{"formula": "intermetallic PdAuPb4", "sg": "I422, No. 97", "xc": "DFT-PBE", "N(E) within ~0.2 eV of EF [states/eV per atom]": 0.460}
{"formula": "indium suboxide", "sg": "Pn-3m, No. 224", "xc": "DFT (LDA)", "N(E) within ~0.2 eV of EF [states/eV per atom]": 0.531}